Calculated properties

Within PBE, orthorhombic PbInPt (Imma) (constrained to the PtCdPb lattice) is found to have a DOS near EF (about ±0.2 eV) of 0.277 states/eV per atom.
Cd2SSe (P4/mmm) (-1% biaxial strain in the (001) plane) was studied in WC (remark: doubtful), where its DOS near EF (about ±0.2 eV) equals 0.109 states/eV per atom.
rhombohedral GeSb₂SeTe₃ (R3m) (uniaxial strain ε = +1.2% along [0001]) was studied in PBEsol (remark: doubtful), where its DOS near EF (about ±0.2 eV) equals 0.236 states/eV per atom.
Within optB86b-vdW, B2 NiSi is found to have a DOS near EF (about ±0.2 eV) of 0.313 states/eV per atom, a mean magnitude of the group velocity on the Fermi surface of 6.818 10⁵ m/s and a total energy with respect to the P213 structure of 123.8 meV/atom.
hexagonal ZnGeN₂ (P6̄m2) was studied in PBEsol, where its DOS near EF (about ±0.2 eV) equals 0.222 states/eV per atom and its mean magnitude of the group velocity on the Fermi surface equals 3.184 10⁵ m/s.
orthorhombic Sn₆Cr₂Ti (C222) was studied in PBE (remark: doubtful), where its DOS near EF (about ±0.2 eV) equals 0.670 states/eV per atom, its spin polarisation near the Fermi level equals 4.48 % and its maximum spin magnetic moment on a single atom equals 2.985 μB.
monoclinic NiPdPt₂Si₄ (Pm) ((010) plane strained biaxially by -1%) was studied in AM05, where its DOS near EF (about ±0.2 eV) equals 0.252 states/eV per atom.
Within PBE+D3(BJ), rock-salt LaAs (Fm-3m) (remark: doubtful) is found to have a DOS near EF (about ±0.2 eV) of 0.102 states/eV per atom.